DFT results

We ran LDA on WS3 (space group Pm-3m) and found that its DOS near EF (about ±0.2 eV) is 0.616 states/eV per atom and its average Fermi velocity is 5.748 10⁵ m/s. When BiAlO2Te (space group I4mm) is calculated with PBE, the DOS near EF (about ±0.2 eV) is 0.027 states/eV per atom. When CuZnCl4 (space group P-4m2) (-1.5% biaxial strain in the (001) plane) is calculated with PBE+D3, the DOS near EF (about ±0.2 eV) is 0.417 states/eV per atom, the spin polarisation near the Fermi level is -91.60 % and the highest spin moment of any atom is 0.483 Bohr magnetons. When fluorite-type NiSi2 (pressure: 9 GPa) is calculated with PW91, the DOS near EF (about ±0.2 eV) is 0.290 states/eV per atom and the average Fermi velocity is 6.555 10⁵ m/s. When C15 CaPd2 (space group Fd-3m) (pressure: 4.5 GPa) is calculated with AM05, the DOS near EF (about ±0.2 eV) is 0.573 states/eV per atom. We ran r2SCAN on Ni6GeSi (space group P4/mmm) (remark: doubtful: the average over energy may be far from the value at the Fermi level itself, and can even change the other way) and found that its DOS near EF (about ±0.2 eV) is 0.469 states/eV per atom. We ran RPBE on Nb2S5 (space group Cmmm) and found that its DOS near EF (about ±0.2 eV) is 0.574 states/eV per atom. We ran LDA on Si3C2 (space group R3m) (-4.5% biaxial strain in the (0001) plane) and found that its DOS near EF (about ±0.2 eV) is 0.126 states/eV per atom. When TiN (space group Fm-3m) (lattice parameters set to ScN values) is calculated with LDA, the DOS near EF (about ±0.2 eV) is 0.532 states/eV per atom and the average Fermi velocity is 5.895 10⁵ m/s. When BaCoCO2 (space group P4/mmm) is calculated with PBEsol, the DOS near EF (about ±0.2 eV) is 0.719 states/eV per atom, the spin polarisation near the Fermi level is -48.97 % and the highest spin moment of any atom is 0.867 Bohr magnetons. When VPtTe4 (space group P2/m) (-0.8% [100] uniaxial strain) is calculated with PBE+D3(BJ), the DOS near EF (about ±0.2 eV) is 0.594 states/eV per atom, the spin polarisation near the Fermi level is 46.63 %, the highest spin moment of any atom is 1.546 Bohr magnetons, the ΔE vs. the undeformed cell is 0.291 meV/atom and the uniaxial tensile stress (negative in compression) is -0.336 GPa. When α-Sr2CrO4 is calculated with r2SCAN, the DOS near EF (about ±0.2 eV) is 0.425 states/eV per atom, the spin polarisation near the Fermi level is 100 % and the highest spin moment of any atom is 2.009 Bohr magnetons.